Cs2NaCuH6 (I4/mmm, tetragonal) by HSE06 hybrid DFT => computed VBM–CBM gap 2.66 eV
Hg2SnF6 (C2/m, monoclinic) by DFT (PBE) => formation energy from the elements -1.91 eV/atom
ZnMn4S5 (R3m) by r2SCAN+rVV10 => computed VBM–CBM gap 1.96 eV
L12 Co3Pt by r2SCAN meta-GGA => density 12.65 g/cm^3, crystal binding energy relative to isolated atoms 5.05 eV/atom, N(E_F) 0.614 per eV per atom
CsCa(NO2)3 (R3, rhombohedral) by HSE06 hybrid DFT => computed VBM–CBM gap 4.78 eV
Mg8O7(OH)2 (C2/m, monoclinic) by r2SCAN+rVV10 => computed VBM–CBM gap 5.18 eV
Ba2AgO2Cl (P-6m2, hexagonal) by r2SCAN+rVV10 => magnetization M 0.00 Bohr magnetons per atom
KMgAl2P3 (P4_2/mmc, tetragonal) by r2SCAN meta-GGA => computed VBM–CBM gap 0.85 eV